DFT results

| crystal | symmetry | system | functional | result |
|---|---|---|---|---|
| BeHgS4Zn2 | R3m | - | PET-OMAD-S+D3(BJ) (machine-learned potential) | elastic modulus C44 25.66 GPa; Voigt-Reuss-Hill Poisson ratio ν_VRH 0.334; vL (polycrystal) 4.734 km s⁻¹; aggregate shear-wave velocity VS 2.364 km s⁻¹; θD from the mean sound velocity 297.7 K |
| Ag2MgSe4Si | I-42m | -1.5% uniaxial strain along [001] | HSE06 hybrid DFT | average strain perpendicular to the loading direction 0.591 % |